DFT results

We ran HSE06 on VWPd2 (space group Cmmm) and found that its calculated band gap is 0.00 eV.
We ran LDA on Ti3AlC (space group Pm-3m) (+2.4% biaxial strain in the (001) plane) and found that its calculated band gap is 0.00 eV.
When BaZnGe3 (space group I4mm) is calculated with r²SCAN, the calculated band gap is 0.00 eV.
We ran HSE06 on ordered MgHfAs0.5P1.5 (space group Pm) (under an applied pressure of 6 GPa) and found that its calculated band gap is 0.00 eV.